Computed values

According to EAM (force field), Pt$_5$Al$_3$ in Cmmm, No. 65 (remark: doubtful: it relaxed to a cell whose proportions differ from the given one's by over 8%; without LO-TO splitting) has a highest zone-center phonon frequency of 299 cm⁻¹. According to DFT (PBEsol), TaMn$_2$Ga in P4/mmm, No. 123 (remark: without LO-TO splitting) has a highest zone-center phonon frequency of 289 cm⁻¹.